Calculated properties

crystal; symmetry; case; functional; E_strained − E_unstrained [meV/atom]; uniaxial tensile stress (negative in compression) [GPa]
AuCuCd2Pb2; F222; +1.5% uniaxial strain along [001]; PET-OMAD-S (machine-learned potential); 0.539; 0.547
WMo3Se8; P-6m2; +1% uniaxial strain along [1-100]; GFN1-xTB (tight binding); 0.793; 1.281